Computed values

HSE06 on r2SCAN+rVV10 geometries run on free-standing (100) slab of monoclinic (P21/c) ZrO₂ with 6 cation layers, adsorbate density 1 NH₃/28 Å² on each face (remark: not checked against measurements; sensitive to the arrangement of H) finished: absolute vacuum-level difference between the two surfaces = 0.00 eV, ΔIP vs. bare film (bulk VBM reference, mean of both surfaces) = -1.96 eV
r2SCAN+rVV10 run on free-standing (100) slab of antipolar orthorhombic (Pbca) Hf₀.₅Zr₀.₅O₂ with 6 cation layers, indexed with a = 10.0 Å, b = 5.2 Å, c = 5.1 Å, alternating Hf/Zr layers, coverage of 1 H₂O per 27 Å² surface cell on each side (remark: not checked against measurements; sensitive to the arrangement of H) finished: absolute vacuum-level difference between the two surfaces = 0.00 eV, ΔIP vs. bare film (bulk VBM reference, mean of both surfaces) = -0.87 eV
r2SCAN+rVV10 run on freestanding HfO₂ thin film with (111) surfaces and 5 cation layers derived from the cubic P4̄3m structure, adsorbate density 4 H₂O/44 Å² on each face (remark: not checked against measurements; the film left that phase as it relaxed, and what it became depends on the search; some molecules are loosely bound and turn easily; sensitive to the arrangement of H) finished: absolute vacuum-level difference between the two surfaces = 0.57 eV